* Pt/α-Al2O3(0001) (single adatom, clean surface): r2SCAN+rVV10 (remark: the program warned about an electronic state) minimum adatom–O distance at the TS of the lowest-barrier hop 2.24 Å, saddle-point height over the outermost atom of the clean surface, lowest-energy hopping path 1.88 Å, Bader charge at the transition state for the most favourable hop -0.18 e, adatom local spin magnetic moment, magnitude, by Hirshfeld analysis at the saddle of the minimum-barrier hop 0.03 μ_B
* individual tantalum atom adsorbed on TiN(111) with a full oxygen adlayer continuing the nitrogen sublattice: r2SCAN+rVV10 (remark: an idealized termination) minimum adatom–O distance at the TS of the lowest-barrier hop 1.86 Å, saddle-point height over the outermost atom of the clean surface, lowest-energy hopping path 1.04 Å, Bader charge at the transition state for the most favourable hop 2.02 e, adatom local spin magnetic moment, magnitude, by Hirshfeld analysis at the saddle of the minimum-barrier hop 0.00 μ_B